Simulation summary

[r2SCAN+rVV10] Gd4 Se3 Sn1 [I4/mmm, no. 139]: calculated E_gap with SO coupling = 0.00 eV
[r2SCAN] Mg3 Pt4 Si2 [C2/m, no. 12]: calculated E_gap with SO coupling = 0.00 eV
[r2SCAN] HfIr2Pt [P4/mmm]: calculated E_gap with SO coupling = 0.00 eV
[HSE06] Au4 Bi1 Sb1 Sn2 [I4/mmm, no. 139]: calculated E_gap with SO coupling = 0.00 eV
[r2SCAN] B1 Sn6 Ti10 [P3̄1m, no. 162]: calculated E_gap with SO coupling = 0.00 eV
[r2SCAN] Au2 Pd2 Zr1 [C2/m, no. 12]: calculated E_gap with SO coupling = 0.00 eV
[r2SCAN] AgCrPuO6 [P-31c]: calculated E_gap with SO coupling = 0.00 eV
[r2SCAN+rVV10] Ag1 Sb4 [P2₁/c, no. 14]: calculated E_gap with SO coupling = 0.00 eV
[HSE06] Cu6TiMoSe8 [P-42m]: calculated E_gap with SO coupling = 0.26 eV
[r2SCAN] Sc8RuIr2 [C2/m]: calculated E_gap with SO coupling = 0.00 eV
[r2SCAN] Ba2Sn6Bi [P-3m1]: calculated E_gap with SO coupling = 0.00 eV
[r2SCAN] Cu3 Pt4 Sn1 [I4/mmm, no. 139]: calculated E_gap with SO coupling = 0.00 eV